Within r2SCAN+rVV10, the etch step *RuO3 + *Cl → RuO3Cl(g) (the Ru is an adatom, and takes Cl from the terrace) on Ru(0001) with a terrace Cl coverage of 1.0 nm⁻² (lateral cell area of 1.01 nm²) (remark: not checked against measurements; the open-shell product is less sure) is found to have an E_rxn to the isolated products of 6.87 eV.